Within HSE12, the (010) surface of YNiGa [Pnma] (8.5 Å film) is found to have a work function φ of 3.79 eV.

Within r2SCAN meta-GGA, an AlCu2Co(010) slab [C2/m] (5.4 Å film) is found to have a work function φ of 4.17 eV.

an Ag2ScY3(101) slab [P4/mmm] (6.8 Å film) was studied in GGA-PBEsol, where its work function φ equals 3.36 eV.

Within r2SCAN meta-GGA, a Ti2Zr2N3(001) slab [C2/m] (5.1 Å film) is found to have a work function φ of 3.73 eV.

a SnIn4Te5(110) slab [I4/mmm] (12.4 Å film) was studied in GGA-PBEsol, where its work function φ equals 4.35 eV.

A two-dimensional (2D) nanosheet of WNbS3Se [Pm] (2 layers) was studied in rev-vdW-DF2 (remark: doubtful), where its work function φ equals 5.84 eV.

Within GGA-PBEsol, a La5NS4(110) slab [I4/mmm] (5.7 Å film) is found to have a work function φ of 2.27 eV.

Within MS1, a slab cut parallel to the (100) plane of RhIr8 (about 8 Å thick ({110} on the underlying cubic axes), with Ni for the outermost Ir) (remark: doubtful) is found to have a work function φ of 4.49 eV.

a Pt2Nb(100) slab [Immm] (4.2 Å film) was studied in GGA-PBEsol, where its work function φ equals 4.91 eV.

a Cu2LaP2(100) slab [I4/mmm] (11.6 Å film) was studied in DFT-LDA, where its work function φ equals 4.29 eV.

The (100) surface of Ru2GeSi [P21] (9.5 Å film) was studied in LAK, where its work function φ equals 4.48 eV.

Within GGA-PBEsol, a zirconium sulfocarbide MAX phase(11-20) slab (8.5 Å film) is found to have a work function φ of 3.24 eV.

a Pt2FeW(110) slab [P4/mmm] (5.8 Å film) was studied in r²SCAN+rVV10, where its work function φ equals 4.93 eV.

The (001) surface of MnIr2Ni6 [P-1] (16.2 Å film) was studied in r2SCAN meta-GGA (remark: not the ground state), where its work function φ equals 4.40 eV.

a ZnCu4La5(110) slab [P4/mmm] (5.1 Å film) was studied in GGA-PBEsol, where its work function φ equals 2.69 eV.

Within GGA-PBEsol, the (11-20) surface of Sc4Pd2NiZn [R-3m] (6.9 Å film) is found to have a work function φ of 3.56 eV.

Within HSE06 hybrid DFT, the (101) surface of La5AgIn4 [P4/mmm] (10.9 Å film) is found to have a work function φ of 3.59 eV.

The (10-10) surface of TiFeP [P-62m] (5.1 Å film) was studied in optB86b-vdW+SOC, where its work function φ equals 3.78 eV.

Within r2SCAN meta-GGA, a Mo8W3Nb(010) slab [Cmmm] (14.1 Å film) is found to have a work function φ of 4.06 eV.

Within r²SCAN+SOC, a PtZr2Ge(010) slab [P2_1/m] (5.9 Å film) is found to have a work function φ of 3.66 eV.

The (100) surface of Pt7Ag5 [P2/m] (11.9 Å film) was studied in HSE12s, where its work function φ equals 5.15 eV.

Within HSEsol, a FeSrB(100) slab [P4/nmm] (9.2 Å film) (remark: doubtful) is found to have a work function φ of 2.85 eV.

a GaZr4Si(101) slab [P4/mcc] (4.1 Å film) was studied in r²SCAN+SOC, where its work function φ equals 3.60 eV.

Within HSE06 hybrid DFT, the (110) surface of Nb4VIr5 [P4/mmm] (8.0 Å film) is found to have a work function φ of 4.55 eV.

Within HSE06 hybrid DFT, a ZnPt4Sc5(101) slab [P4/mmm] (13.0 Å film) is found to have a work function φ of 3.79 eV.

Within HSE06 hybrid DFT, the (110) surface of BaLa2Zn3 [P4/mmm] (5.3 Å film) is found to have a work function φ of 2.76 eV.

Within HSE06 hybrid DFT, the (110) surface of TiMo2 [I4/mmm] (8.8 Å film) is found to have a work function φ of 4.57 eV.

an InRh2Ba(10-10) slab [R-3m] (8.0 Å film) was studied in r2SCAN meta-GGA, where its work function φ equals 3.31 eV.

Within mTASK, an Al5Ag4(100) slab [P-1] (16.1 Å film) is found to have a work function φ of 3.75 eV.

a Bi2Rh2Sr(010) slab [P2_1/m] (9.5 Å film) was studied in GGA-PBEsol (remark: doubtful: the cells may differ in a second way, such as a distortion that only some of them made, so their differences needn't come from the stated change), where its work function φ equals 3.86 eV.

Within HSE06 hybrid DFT, the (100) surface of HfWS4 [P21] (5.6 Å film) (remark: doubtful) is found to have a work function φ of 5.54 eV.

The (11-20) surface of Ti2GaN [R3m] (7.4 Å film) was studied in GGA-PBEsol, where its work function φ equals 3.30 eV.